[ωB97M-V//r²SCAN+rVV10] amorphous Al2O3 with 7.2 F per nm², reaction MoOCl4 → MoOCl3* + Cl*, 1.11 nm² cell (remark: r2SCAN+rVV10 missed its lab check on barriers; one patch of a glass that a learned potential made; the slab has a lower form): transition-state level, with the zero of energy at the separated reactants = -0.80 eV
[rev-vdW-DF2//r²SCAN+rVV10] amorphous SiO2 with 4.1 OH per nm², reaction O-H* + HfCp2Me2 → O-Hf(C5H5)2Me* + CH4 (HfCp2Me2 = bis(cyclopentadienyl)dimethylhafnium) at a full inhibitor layer of trimethoxy(propyl)silane (bound by Si(nPr)(OMe)3 + H* → SiC5H13O2* + CH4O; 2.8 per nm²), less one molecule per cell,, 1.45 nm² cell (remark: not checked against measurements; one patch of a glass that a learned potential made; the slab has a lower form): transition-state level, with the zero of energy at the separated reactants = 0.27 eV, ΔE‡ (from the adsorbed state) = 0.99 eV, change in transition-state energy on inhibition, inhibited minus uninhibited, most favourable site on each surface = 1.00 eV, reaction energy before product desorption, relative to the separated reactants = -1.99 eV, net reaction energy with reactants and products at infinite separation = -1.68 eV
[rev-vdW-DF2//r²SCAN+rVV10] amorphous Si3N4 with 4.3 NH2 and 4.3 NH per 100 Å² of surface, reaction [C2F3O2]* + MoCl5 → Cl* + [C2F3O2]MoCl4 at a full inhibitor layer of CF3COOH (bound by CF3COOH + NH2* → C2O2F3* + NH3; 3.4 per nm²), less one molecule per cell,, surface cell area 1.16 nm² (remark: not checked against measurements; its edge-sharing tetrahedra may be unusually reactive; one patch of a glass that a learned potential made; the slab has a lower form): transition-state level, with the zero of energy at the separated reactants = 1.42 eV, ΔE‡ (from the adsorbed state) = 2.30 eV, reaction energy before product desorption, relative to the separated reactants = -0.24 eV, net reaction energy with reactants and products at infinite separation = 0.19 eV
[r²SCAN+rVV10] clean ruthenium (0001) surface, reaction Ru(chd)(CO)3 → C9H7O3Ru* + H* (by C-H scission; Ru(chd)(CO)3 = tricarbonyl(1,3-cyclohexadiene)ruthenium) at a full inhibitor layer of (dimethylamino)trimethylsilane (bound by SiMe3(NMe2) → SiC5H14N* + ½ H2; 1.9 per nm²), surface cell area 1.57 nm² (remark: not checked against measurements; the inhibitors move aside, over an unknown barrier; the top may be a constrained point on the way into the layer): transition-state level, with the zero of energy at the separated reactants = 0.49 eV, change in transition-state energy on inhibition, inhibited minus uninhibited, most favourable site on each surface = 3.48 eV
[rev-vdW-DF2//r²SCAN+rVV10] clean tungsten (110) surface, reaction MoCl5 → MoCl4* + Cl* at a full inhibitor layer of HCOOH (bound by HCOOH → CHO2* + ½ H2; 7.4 per nm²), surface cell area 1.48 nm² (remark: not checked against measurements; from a constrained structure, not a true saddle; the inhibitors move aside, over an unknown barrier; the top may be a constrained point on the way into the layer): transition-state level, with the zero of energy at the separated reactants = -0.38 eV, change in transition-state energy on inhibition, inhibited minus uninhibited, most favourable site on each surface = 5.76 eV
[r²SCAN+rVV10] amorphous HfO2 with 6.7 OH per nm², reaction [C4H9O3P]H* + MoO2Cl2 → [C4H9O3P]MoOCl2(OH)* at a full inhibitor layer of butylphosphonic acid (bound by BuPO3H2 + OH* → PC4H10O3* + H2O; 3.3 per nm²), less one molecule per cell,, 1.19 nm² cell (remark: not checked against measurements; one patch of a glass that a learned potential made): transition-state level, with the zero of energy at the separated reactants = 0.30 eV, ΔE‡ (from the adsorbed state) = 1.40 eV, reaction energy before product desorption, relative to the separated reactants = -0.92 eV
[optB88-vdW//r²SCAN+rVV10] clean TiN(100), reaction MoCl5 → MoCl4* + Cl* at a full inhibitor layer of aniline (bound by aniline → C6H6N* + ½ H2; 4.5 per nm²), less one molecule per cell,, surface cell area 1.78 nm² (remark: not checked against measurements; from a constrained structure, not a true saddle; the top may be a constrained point on the way into the layer): transition-state level, with the zero of energy at the separated reactants = -1.23 eV, change in transition-state energy on inhibition, inhibited minus uninhibited, most favourable site on each surface = 3.84 eV
[optB88-vdW//r²SCAN+rVV10] bare Co(0001), reaction Ru(EtCp)2 → C14H17Ru* + H* (by C-H scission; Ru(EtCp)2 = bis(ethylcyclopentadienyl)ruthenium) at a full inhibitor layer of 3-hexyne (bound by hexyne → C6H9* + ½ H2; 3.4 per nm²), 1.47 nm² cell (remark: not checked against measurements; a higher saddle may lie on the way; an unconfirmed saddle): transition-state level, with the zero of energy at the separated reactants = 1.26 eV, ΔE‡ (from the adsorbed state) = 2.16 eV, change in transition-state energy on inhibition, inhibited minus uninhibited, most favourable site on each surface = 1.70 eV
[HSE06-D3(BJ)//r²SCAN+rVV10] Cu2O(100) with 5.6 bridging OH/nm² (model of native copper oxide), reaction [C2H5O]* + Ru(tmm)(CO)3 → [C2H5O]Ru(tmm)(CO)2* + CO (Ru(tmm)(CO)3 = tricarbonyl(trimethylenemethane)ruthenium) at a full inhibitor layer of ethanol (bound by EtOH + OH* → C2H5O* + H2O; 5.6 per nm²), less one molecule per cell,, surface cell area 1.43 nm² (remark: not checked against measurements; a higher saddle may lie on the way; a surface atom is drawn up, over an unknown barrier; an unconfirmed saddle): transition-state level, with the zero of energy at the separated reactants = 2.81 eV, ΔE‡ (from the adsorbed state) = 3.49 eV
[r²SCAN+rVV10] clean copper (111) surface, reaction HfCp(NMe2)3 → C11H22HfN3* + H* (by C-H scission; HfCp(NMe2)3 = (cyclopentadienyl)tris(dimethylamido)hafnium) at a full inhibitor layer of pyridine (bound by pyridine → C5H4N* + ½ H2; 4.7 per nm²), less one molecule per cell,, surface cell area 1.48 nm² (remark: not checked against measurements): transition-state level, with the zero of energy at the separated reactants = 0.66 eV, ΔE‡ (from the adsorbed state) = 1.58 eV, change in transition-state energy on inhibition, inhibited minus uninhibited, most favourable site on each surface = 1.30 eV
[PBE0-D3(BJ) on r²SCAN+rVV10 geometries] hydrogenated amorphous silicon carbonitride (a-SiCN:H, 39 at.% H, Si36N22C28H54 cell), reaction Si-H + H2O → Si-OH + H2 of one molecule with one Si-H bond, at one 1.48 Å bond picked for a low product, with the attacked Si bonded to 2 H, 1 N and 1 C, and the leaving H to 1 Si (remark: barely checked against measurements; the glass is a bond-switching model; probably about 0.2 eV too low, to judge by coupled cluster on molecules): transition-state energy relative to the gas-phase molecule and pristine glass = 1.36 eV, transition-state energy above the molecule's lowest state beside the bond = 1.72 eV
[rev-vdW-DF2//r²SCAN+rVV10] a-TiO2 slab with 4.1 surface OH per nm², reaction O-[C4H12NSi]* + MoCl5 → O-MoCl4* + [C4H12NSi]Cl* at a full inhibitor layer of bis(dimethylamino)dimethylsilane (bound by SiMe2(NMe2)2 + H* → SiC4H12N* + C2H7N; 2.0 per nm²), surface cell area 1.46 nm² (remark: not checked against measurements; one patch of a glass that a learned potential made): transition-state level, with the zero of energy at the separated reactants = 0.31 eV, reaction energy before product desorption, relative to the separated reactants = -0.62 eV